DFT results

[PBE] Ge₂LaMn₂ (#139), V_La⁰ center, 25-site supercell, all Δμ = 0 relative to the elemental phases: formation enthalpy = 3.88 eV
[PBE] ordered In₀.₅Ga₀.₂₅Al₀.₂₅N (#8), V_Al⁰ center, 32-site supercell, all Δμ = 0 relative to the elemental phases: formation enthalpy = 8.34 eV
[LAK] dhcp Al (#194), V_Al⁰ center (site 2 of 2), 48-site supercell, all Δμ = 0 relative to the elemental phases (remark: doubtful: it includes the strain energy of another functional's geometry): formation enthalpy = 0.79 eV
[PBE] sulvanite Cu₃NbS₄, Nb_Cu⁰ center, 32-site supercell, all Δμ = 0 relative to the elemental phases (remark: doubtful: it includes the strain energy of another functional's geometry): formation enthalpy = 1.28 eV
[optB88-vdW] PtS₂Se₂Sn (#156), Pt_Se⁰ center (next to 3 Pt), 24-site supercell, all Δμ = 0 relative to the elemental phases: formation enthalpy = 1.10 eV
[PBE] ordered Hf₀.₂₅Zr₀.₇₅O₂ (#25), V_O⁰ center (site 1 of 6), 24-site supercell, all Δμ = 0 relative to the elemental phases (remark: doubtful: it includes the strain energy of another functional's geometry): formation enthalpy = 5.57 eV
[PET-OMat-S (machine-learned potential)] InNb₆Sn (#200), V_In⁰ center, 32-site supercell, all Δμ = 0 relative to the elemental phases: formation enthalpy = 3.20 eV
[revPBE] Ag6InSn (Pmm2), neutral In-on-Ag antisite (site 1 of 4), 32-atom cell, from the pure elements (remark: doubtful: it includes the strain energy of another functional's geometry): formation enthalpy = -0.05 eV
[rev-vdW-DF2] TiWSi4 (F222), neutral W vacancy, 36-atom cell, from the pure elements (remark: doubtful: it includes the strain energy of another functional's geometry): formation enthalpy = 2.34 eV
[LDA] GeSi2 (P3m1), neutral Si vacancy (site 8 of 8), 48-atom cell, Ge-rich (remark: doubtful): formation enthalpy = 2.44 eV
[r2SCAN] As₂B₅P₃ (#160), Liᵢ⁰ center, 40-site supercell, all Δμ = 0 relative to the elemental phases: formation enthalpy = 1.70 eV
[PET-MAD-S 1.6 (machine-learned potential)] NbMo3S4Se4 (Pm), neutral Nb-on-Mo antisite (next to 3 S and 3 Se), 24-atom cell, from the pure elements (remark: doubtful: it includes the strain energy of another functional's geometry): formation enthalpy = -0.44 eV
[PET-OMat-S (machine-learned potential)] C₂TaV (#166), v_V⁰ center, 28-site supercell, all Δμ = 0 relative to the elemental phases: formation enthalpy = 3.78 eV
[MACE-MPA-0 (machine-learned potential)] Bi₂Pt₃S₂ (#199), V_S⁰ center, 28-site supercell, all Δμ = 0 relative to the elemental phases: formation enthalpy = 2.09 eV
[r2SCAN] MoNb (#35), V_Nb⁰ center (site 3 of 3), Nb-rich limit, 24-atom supercell: formation enthalpy = 3.65 eV
[PET-OMat-S (machine-learned potential)] rhombohedral LaGaO3 (R-3c), neutral La vacancy, 30-atom cell, from the pure elements: formation enthalpy = 12.13 eV
[PBE+D3(BJ)] BiS₂Sb₃Te₄ (#8), V_Sb⁰ center (site 2 of 3), 30-site supercell, all Δμ = 0 relative to the elemental phases: formation enthalpy = 1.95 eV
[PET-MAD-S 1.6 (machine-learned potential)] Li2AgAuO2 (Fmmm), neutral Ag vacancy, 36-atom cell, from the pure elements: formation enthalpy = 0.65 eV
[PET-OMat-S (machine-learned potential)] B2NP (Cm), neutral P vacancy (site 2 of 3), 36-atom cell, from the pure elements: formation enthalpy = 2.53 eV
[PBE] C₂SiTi (#156), C_Si⁰ center (site 1 of 2), 32-site supercell, all Δμ = 0 relative to the elemental phases: formation enthalpy = 4.63 eV
[PET-OMAD-S+D3(BJ) (machine-learned potential)] ordered Hf₀.₅Ti₀.₅O₂ (#113), Hf_Ti⁰ center, 24-site supercell, all Δμ = 0 relative to the elemental phases: formation enthalpy = -1.24 eV
[r2SCAN] alpha-Ga₂O₃, Liᵢ⁰ center, O-rich limit, 40-atom supercell (remark: doubtful: it includes the strain energy of another functional's geometry): formation enthalpy = 1.13 eV
[PBE] Al₂CuIr (#67), V_Cu⁰ center, 32-site supercell, all Δμ = 0 relative to the elemental phases: formation enthalpy = 0.68 eV
[PBE] S₂W, W_S⁰ center in a sheet, W-rich limit, 36-atom supercell: formation enthalpy = 5.45 eV